vdW-DF-cx predicts that HfAs2 (space group Pnma, #62) has a crystal density of 9.87 g/cm^3, a signed distance to the hull of all other phases (positive above) of -41 meV/atom and a DOS at the Fermi level of 0.10 per eV per atom.
DFT (r2SCAN) predicts that RhAs2 (space group P2_1/c, #14) has a crystal density of 8.01 g/cm^3, a signed distance to the hull of all other phases (positive above) of -64 meV/atom and a cohesive energy per atom of 4.29 eV per atom. Measurements on it find a density of 8.09 g/cm³ (CoSb2 type, pycnometry).
r2SCAN+rVV10 gives Cu2ZnGeTe4 (space group I-4, #82) a crystal density of 6.02 g/cm^3, a signed distance to the hull of all other phases (positive above) of 11 meV/atom and a cohesive energy per atom of 3.21 eV per atom. In the lab, Cu2ZnGeTe4 (stannite, I-42m) shows a density of 6.067 g/cm³ (300 K, X-ray).
DFT (r2SCAN) predicts that defect chalcopyrite CdGa2Te4 (space group I-4) has a crystal density of 5.51 g/cm^3, a signed distance to the hull of all other phases (positive above) of -16 meV/atom and a cohesive energy per atom of 2.73 eV per atom. Experimentally, CdGa2Te4 (I-4) has a density of 5.77 g/cm³ (defect chalcopyrite).
DFT (r2SCAN) predicts that Ti2SnSi3 (space group Pmmn, #59) has a crystal density of 5.13 g/cm^3, a signed distance to the hull of all other phases (positive above) of 218 meV/atom, a cohesive energy per atom of 4.76 eV per atom and a DOS at the Fermi level of 0.26 per eV per atom.
r2SCAN+rVV10 predicts that CuSbS3 (space group R-3, #148) has a crystal density of 4.52 g/cm^3, a signed distance to the hull of all other phases (positive above) of 38 meV/atom and a cohesive energy per atom of 3.48 eV per atom.
DFT (r2SCAN) predicts that Ca2HoBiMn4O12 (space group Pm) has a crystal density of 6.62 g/cm^3, a signed distance to the hull of all other phases (positive above) of 13 meV/atom and a DOS at the Fermi level of 0.16 per eV per atom.
r2SCAN+rVV10 predicts that Ba3Hf2O7 (space group I4/mmm, #139) has a crystal density of 7.78 g/cm^3, a signed distance to the hull of all other phases (positive above) of -1 meV/atom and a cohesive energy per atom of 6.92 eV per atom.
r2SCAN+rVV10 gives SrRhBi2 (space group Immm, #71) a crystal density of 9.33 g/cm^3, a signed distance to the hull of all other phases (positive above) of 36 meV/atom, a cohesive energy per atom of 3.79 eV per atom and a DOS at the Fermi level of 0.48 per eV per atom.
DFT (r2SCAN) predicts that NaGeSbTe3 (space group P3m1, #156) has a crystal density of 5.49 g/cm^3, a signed distance to the hull of all other phases (positive above) of 34 meV/atom and a cohesive energy per atom of 2.74 eV per atom. In experiments on Ge0.5Na0.5Sb0.5Te1.5 (alloy, cubic, Fm-3m), the density is 5.64 g/cm³ (X-ray density, metastable, quenched).
r2SCAN+rVV10 gives PdTeBr2 (space group P-1, #2) a crystal density of 6.10 g/cm^3, a signed distance to the hull of all other phases (positive above) of -5 meV/atom and a cohesive energy per atom of 2.90 eV per atom.
DFT (r2SCAN) gives K2Ga(CO3)(PO4) (space group P2_1/m, #11) a crystal density of 2.89 g/cm^3, a signed distance to the hull of all other phases (positive above) of 30 meV/atom and a cohesive energy per atom of 5.07 eV per atom.
r2SCAN+rVV10 predicts that C15 HfMo2 has a crystal density of 11.52 g/cm^3, a signed distance to the hull of all other phases (positive above) of -111 meV/atom, a cohesive energy per atom of 6.39 eV per atom and a DOS at the Fermi level of 0.47 per eV per atom. In the lab, HfMo2 (phase not stated) shows a density of 11.5 g/cm³ (approximate).
DFT (r2SCAN) predicts that Ta2Nb3Mo2 (space group I4mm, #107) has a crystal density of 11.48 g/cm^3, a signed distance to the hull of all other phases (positive above) of 12 meV/atom, a cohesive energy per atom of 6.74 eV per atom and a DOS at the Fermi level of 1.04 per eV per atom.
DFT (r2SCAN) predicts that LiYMo2O8 (space group P-1, #2) has a crystal density of 4.44 g/cm^3, a signed distance to the hull of all other phases (positive above) of 7 meV/atom and a cohesive energy per atom of 5.91 eV per atom. In experiments on LiYMo2O8 (scheelite, I41/a), the density is 4.67 g/cm³ (single crystal).
DFT (r2SCAN) predicts that Ba8Ti3Nb4O24 (space group P3m1) has a crystal density of 6.03 g/cm^3, a signed distance to the hull of all other phases (positive above) of 20 meV/atom and a cohesive energy per atom of 6.45 eV per atom.
DFT (r2SCAN) gives palmierite-type Sr3(PO4)2 a crystal density of 4.52 g/cm^3, a signed distance to the hull of all other phases (positive above) of -48 meV/atom and a cohesive energy per atom of 5.84 eV per atom. Experiment gives Sr3(PO4)2 (R-3m) a density of 4.53 g/cm³ (trigonal).
DFT (r2SCAN) predicts that Hf2TcIr (space group Fm-3m, #225) has a crystal density of 15.66 g/cm^3, a signed distance to the hull of all other phases (positive above) of -88 meV/atom, a cohesive energy per atom of 7.45 eV per atom and a DOS at the Fermi level of 0.15 per eV per atom.
DFT (r2SCAN) predicts that ScAsTe (space group Pnma, #62) has a crystal density of 6.09 g/cm^3, a signed distance to the hull of all other phases (positive above) of 53 meV/atom and a cohesive energy per atom of 4.16 eV per atom.
DFT (r2SCAN) gives La3Bi2Se (space group Immm, #71) a crystal density of 7.41 g/cm^3, a signed distance to the hull of all other phases (positive above) of 18 meV/atom, a cohesive energy per atom of 4.76 eV per atom and a DOS at the Fermi level of 0.37 per eV per atom.
DFT (r2SCAN) predicts that ZnInAsTe (space group R3m, #160) has a crystal density of 5.56 g/cm^3, a signed distance to the hull of all other phases (positive above) of 10 meV/atom and a cohesive energy per atom of 2.72 eV per atom.
DFT (r2SCAN) predicts that La3HgO (space group Pm-3m, #221) has a crystal density of 8.15 g/cm^3, a signed distance to the hull of all other phases (positive above) of 3 meV/atom, a cohesive energy per atom of 4.50 eV per atom and a DOS at the Fermi level of 0.64 per eV per atom.
DFT (r2SCAN) gives BaTiO3 (space group Amm2, #38) a crystal density of 5.95 g/cm^3, a signed distance to the hull of all other phases (positive above) of -40 meV/atom and a cohesive energy per atom of 6.46 eV per atom. In the lab, BaTiO3 (P4mm) shows a density of 5.9 g/cm³.
DFT (r2SCAN) predicts that orthorhombic Sr2SiO4 has a crystal density of 4.56 g/cm^3, a signed distance to the hull of all other phases (positive above) of 6 meV/atom and a cohesive energy per atom of 6.09 eV per atom. As measured, Sr2SiO4 (Pnma) has a density of 4.5 g/cm³ (orthorhombic, 298 K).